## CoPd, (11-20) film, about 8 Å thick, with Cu for the outermost Pd
GGA-PBEsol results
E_vac − EF: 4.58 eV

## Ni2 Ta1, (110)-oriented slab, thickness ~11 Å, Ti replacing the outermost Ni atoms
LDA results
E_vac − EF: 4.68 eV

## Bi2 O2 S1(100) slab (I4/mmm, tetragonal), 5.7 Å slab
PBE+D3(BJ) results
E_vac − EF: 4.29 eV

## Ti2BC (P21/m), (100) surface, 8.7 Å film
GGA-PBEsol results
E_vac − EF: 3.20 eV

## Cs(0001) slab (P6₃/mmc, hexagonal), 17.6 Å slab
GGA-PBEsol results
E_vac − EF: 2.09 eV
lab value: Cs (Im-3m): work function 1.93 eV (average of reported values)

## C2 Nb1 Si1(112̄0) slab (R3m, rhombohedral), 9.6 Å slab
GGA-PBEsol results
E_vac − EF: 4.00 eV

## Fe2AsPTe6, sheet
SCAN results
remark: doubtful
E_vac − EF: 4.26 eV

## Ge1 N2 Zn1(101̄0) slab (R3̄m, rhombohedral), 5.2 Å slab
GGA-PBEsol results
E_vac − EF: 5.36 eV

## ordered Hf₀.₅Zr₀.₅(112̄0) slab (P6̄m2, hexagonal), 9.5 Å slab
GGA-PBE results
E_vac − EF: 3.11 eV

## Au3 Bi1(100) slab (Pmmn, orthorhombic), 7.0 Å slab
RPBE results
E_vac − EF: 4.40 eV

## NaTl-type LiCd(111) slab (Fd3̄m, cubic), 15.3 Å slab
BLYP results
E_vac − EF: 3.59 eV

## Fe3 Ni2, (001)-oriented slab, approximately 13 Å in thickness, {100}-oriented with respect to the parent tetragonal axes
GGA-PBE results
E_vac − EF: 4.48 eV

## Ge2 H1 Sn2, two-dimensional (2D) nanosheet
LDA results
E_vac − EF: 4.44 eV

## monoclinic NaNiO₂(100) slab, 10.0 Å slab
GGA-PBEsol results
E_vac − EF: 5.17 eV

## As2 Ni4 Zr1(001) slab (P4₂/mnm, tetragonal), 5.6 Å slab
LDA results
E_vac − EF: 4.66 eV

## WC-type NbN(112̄0) slab, 8.9 Å slab
WC results
E_vac − EF: 4.15 eV
lab value: NbN (phase not stated): work function 3.92 eV